Simulation summary

- ZnO(0001) (wurtzite, hydroxylated, 5.6 bridging OH/nm²), surface Zn atom (bonded to 3 O, and to Cl of the adsorbate; 1.3 Å below the adsorbate-free surface's top heavy atom; one of 2 alike) beside reacted TaCl5 (split into Cl4Ta (on O and Zn) and Cl (on Zn)), coverage 0.92 per nm²: r2SCAN ΔSCF on r2SCAN+rVV10 geometries (remark: its lab check passed, but had no case like this; the slab has an unscreened polarization field; other products may be lower) final-state (screening) part of the Zn 2p3/2 shift (relative to the substrate's own line) 0.02 eV